Calculated properties

At the r2SCAN+rVV10 level, O_1 on Re(0001) shows a distance to the nearest Re atom (at its lowest site) of 2.01 Å, a height above the clean surface's outermost atom (at its lowest site) of 1.20 Å, a Bader charge (at its lowest site) of -1.06 e, a magnitude of its Hirshfeld spin moment (at its lowest site) of 0.00 μB and an energy in the hcp hollow less that in the fcc hollow of -0.553 eV.